First-principles data

rutile titanium(IV) oxide, V_O center, charge +1, spin 1/2, about Cs symmetry, nucleus: Ti with 6 O at 1.91 to 1.99 Å, 3.51 Å from the atom with the most spin; DD-PBE0 on HSE06 geometries (remark: hardly checked against measurements for such a metal; the defect's images may have set the spin's place; much of the isotropic part may be the PAW potential's error; its structure isn't quite that of the measured centre; the orbital term is left out, and may be large); ⁴⁷Ti isotropic hyperfine coupling constant: -3.03 MHz
beta-gallium sesquioxide, Ti_Ga–V_Ga pair, charge 0, spin 1, on the Ga site with 4 O at a mean 1.84 Å and the Ga site with 4 O at a mean 1.84 Å, about C2h symmetry, nucleus: Ti with 6 O at 1.96 to 1.97 Å, part of the defect, 3.71 Å from the atom with the most spin; HSE06 (remark: transition-metal guests' couplings missed their lab check); ⁴⁷Ti isotropic hyperfine coupling constant: 0.07 MHz; ⁴⁷Ti anisotropic hyperfine coupling b (A∥ = a + 2b): -0.09 MHz
baddeleyite-type hafnium(IV) oxide, Ti_i center, charge +1, spin 1/2, about Ci symmetry, nucleus: Ti with 6 O at 2.02 to 2.52 Å and 2 Hf at 2.51 Å, part of the defect and with the most spin; HSE06 (remark: transition-metal guests' couplings missed their lab check; much of the isotropic part may be the PAW potential's error; the orbital term is left out, and may be large); ⁴⁷Ti isotropic hyperfine coupling constant: 5.03 MHz
sinoite (disilicon dinitride oxide), Ti_Si center, charge -2, spin 1, about C1 symmetry, nucleus: Ti with 1 O at 1.91 Å and 3 N at 2.05 to 2.08 Å, part of the defect and with the most spin; r2SCAN on HSE06 geometries (remark: transition-metal guests' couplings missed their lab check; this charge is never the stable one; the ground state is unsure; much of the isotropic part may be the PAW potential's error; the orbital term is left out, and may be large; in a test radical the isotropic part was over 25% off the all-electron value); ⁴⁷Ti isotropic hyperfine coupling constant: 14.3 MHz